DFT results

compound  case  functional  remark  result
Tl(0001) on Ti2N(101) (anti-rutile structure)  -  r2SCAN+rVV10  -  ideal work of separation (W_sep) 1.92 J/m²; work of adhesion W_ad (at most 2γ_metal) 0.94 J/m²; wetting angle 0 deg; film–substrate separation 2.09 angstrom
film of Cr(100) [Im-3m] on AgGaS2(101) [I-42d]  -  r2SCAN+rVV10  this method failed a lab check: work of separation  separation work 2.04 J/m²
In0.5625Al0.4375As0.4375Sb0.5625/In0.1875Al0.8125As0.4375Sb0.5625 on a (001) InAs substrate  -  HSE06 with spin–orbit coupling  -  valence band step from the second layer to the first layer 0.184 eV; calculated E_g(first layer) 0.880 eV
1L-WS2 supported on Sb(01-12)  -  r2SCAN+rVV10 with HSE06 band edges  this method failed a lab check: a barrier's change between two contacts, against spectra  n-type Schottky barrier 0.467 eV; p-type Schottky barrier 1.60 eV
Li2Se(111) [Fm-3m] covered by SmRh(111) [Pm-3m]  -  r2SCAN+rVV10 with HSE06 band edges  this method failed a lab check: a barrier's change between two metals on one substrate; 4f levels left out  n-type Schottky barrier 0.94 eV; p-type Schottky barrier 2.74 eV
Y–CdZnTe2(110) interface  -  r2SCAN with HSE06 band edges  this method failed a lab check: a barrier's change between two contacts on one III–V crystal; this method failed a lab check: a barrier's change between two nitrides or other such compounds on Si or Ge  n-type Schottky barrier 0.09 eV; p-type Schottky barrier 1.39 eV
LuPO4(110) [I41/amd]/SiSe2(100) [Ibam] stack  -  r2SCAN+rVV10 with HSE06 band edges  -  valence band step from the substrate to the film -2.24 eV; conduction band step from the substrate to the film 3.40 eV
Zr2Rh–Si(100) interface  -  DFT-r2SCAN  -  areal energy density of the interface -0.65 J/m²
4H-SiC channel with an a-Al0.5Ca0.5O0.76N0.33 dielectric  -  r2SCAN with hybrid band edges  a learned potential made the glass  valence band step from the insulator to the semiconductor 1.181 eV
CuAl2–GaN(000-1) interface  -  r2SCAN with HSE06 band edges  this method failed its lab check  n-type Schottky barrier 0.40 eV; p-type Schottky barrier 2.75 eV
Pd5B2 on H-terminated diamond(001)  -  r2SCAN with HSE06 band edges  this method failed its lab check  n-type Schottky barrier 4.86 eV; p-type Schottky barrier 0.44 eV
film of Cr3C2(001) [Pnma] on Rb2Se3(010) [Cmc21]  -  r2SCAN+rVV10  -  minimum interfacial distance 2.37 angstrom; interface dipole barrier 2.29 eV
Al in place of Si at the interface of MoSi2(110) on Si(111)  1.95×10¹⁴ per cm²  DFT-HSE06  the contact is strongly strained; an idealized interface; the same calculation in r2SCAN failed its lab check  segregation energy relative to bulk silicon -1.29 eV; segregation energy from bulk MoSi2 -0.25 eV; partitioning energy (bulk MoSi2 minus bulk Si) -1.05 eV
ZrRh3–GaSb(110) interface  -  DFT-r2SCAN  -  areal energy density of the interface 0.22 J/m²
Sc2O3(100) [Ia-3]/AlGaN2(010) [Pmc21] [wurtzite (10-10)] stack  -  r2SCAN+rVV10 with HSE06 band edges  -  valence band step from the substrate to the film -1.16 eV; conduction band step from the substrate to the film 0.13 eV
film of AlF3(01-12) [R-3c] on HoN(100) [Fm-3m]  -  r2SCAN+rVV10  -  separation work 0.53 J/m²; minimum interfacial distance 2.38 angstrom; interface dipole barrier 0.18 eV